Calculated properties

Crystal & Method & Total magnetic moment per atom [μ_B/atom] \\
\hline
β-LuAlB$_{4}$ & r²SCAN & 0.0 \\